Simulation summary

Q: What does vdW-DF give for the Pb_{Li} defect (site 1 of 2) in Li2ZnSnSe4 (No. 7) (1 in every 8 substituted)?
A: The net spin moment of the cell is 0.933 μB and the largest spin moment on one atom is 0.169 μB.

Task: estimate the HSE result for V substituting for Nb in Zr3Nb2MoN6 (P-6m2) (1 in 8).
Answer: density of states within about 0.4 eV of the Fermi level 0.339 states/eV per atom

Task: estimate the HSE result for Fe4Pd5 (No. 139) (remark: doubtful: it includes the strain energy of another functional's geometry).
Answer: energy of formation -0.29 eV per atom

Task: estimate the r²SCAN result for Ag2CdGeSeTe3(010) (No. 8) (13.3 Å slab).
Answer: electron affinity 4.64 eV

Task: estimate the HSE result for the neutral V_{Ga} defect (next to 3 N) in Ga3N2As (No. 186) (48-atom simulation cell) (remark: doubtful).
Answer: net spin moment of the cell 0.500 μB and largest spin moment on one atom 0.083 μB

Q: What does r2SCAN+rVV10 give for the Lu_{Hf} defect in tetragonal SrHfO3 (1 in every 6 substituted) (remark: doubtful: it includes the strain energy of another functional's geometry)?
A: The substitution energy is 3.29 eV.

Q: What does PBEsol+DMFT give for the Br_{I} defect (site 3 of 3) in NbOI3 (No. 5) (with 5.56% bromine)?
A: The largest lasting moment of a d shell in the paramagnet is 0.036 μB and the largest instantaneous moment of a d shell is 1.564 μB.

Q: What does HSE give for W3GaAl3Ge2 (No. 5)?
A: The calculated band gap is 0.00 eV.